Computed values

crystal  symmetry  functional  remark  formation energy from the elements [eV atom⁻¹]
Ga2SiS  I-42d  HSE06  -  -0.32
TiRu5Si4  P4/mmm  HSE06  -  -0.89
K3HF2  Immm  RPA@r2SCAN  -  -2.04
AgSe2O5  C2/c  r2SCAN+D3(BJ)  -  -0.63
ordered In0.4Ga0.6P0.8Sb0.2  Cm  r2SCAN+SOC  doubtful: it includes the strain energy of another functional's geometry  -0.38
FeRu2Al  R-3m  MS2  doubtful: it includes the strain energy of another functional's geometry  -0.35
Y2Mn2CoNiGe4  C222  HSE06  doubtful: the cell isn't fully relaxed  -0.62
ordered In0.5Al1.5BP3  P3m1  PET-OMat-S (machine-learned potential)  -  -0.21